Computed values

InGa5N4As2 (P1); DFT-r2SCAN; density of states within about 0.4 eV of the Fermi energy 0.035 states/eV per atom; maximum phonon frequency at Γ (simulation cell) 605.8 cm⁻¹; energy of mixing ΔE_mix (reference states: In3N2As and Ga3N2As, both in space group Imm2) 3.898 meV atom⁻¹
TaW4Mo (#2); BEEF-vdW; density of states within about 0.4 eV of the Fermi energy 0.413 states/eV per atom
Ta10PdPt (C2/m); OFR2; density of states within about 0.4 eV of the Fermi energy 0.873 states/eV per atom
Ti2MoWGe4Si4 (#21); vdW-DF; density of states within about 0.4 eV of the Fermi energy 0.370 states/eV per atom
nickel diselenide (NiSe2) (#164); TASK; density of states within about 0.4 eV of the Fermi energy 0.457 states/eV per atom
Sc3LaAl8 (#156); DFT-r2SCAN; density of states within about 0.4 eV of the Fermi energy 0.562 states/eV per atom
Ti2SSeTe2 (#156), fixed Hf2SSeTe2 cell; DFT-r2SCAN; density of states within about 0.4 eV of the Fermi energy 0.665 states/eV per atom
Nb4Rh4Sn3Sb (P-43m), +1% biaxial strain in the (111) plane; HSE03; density of states within about 0.4 eV of the Fermi energy 0.775 states/eV per atom; strain energy 3.257 meV atom⁻¹; mean in-plane normal stress in the tension-positive convention 2.642 GPa
Hf2NbSe6 (#148); rev-vdW-DF2; density of states within about 0.4 eV of the Fermi energy 0.461 states/eV per atom
Pt8Ni2ZnHg (I4/mmm); DFT (LDA); density of states within about 0.4 eV of the Fermi energy 1.100 states/eV per atom; spin polarization around the Fermi energy -17.12 %; maximum site-projected spin moment 0.679 μ_B
HfTaSeTe3 (#1); LAK; density of states within about 0.4 eV of the Fermi energy 0.455 states/eV per atom
ZrZnAl2 (#123); DFT-PBEsol; density of states within about 0.4 eV of the Fermi energy 0.257 states/eV per atom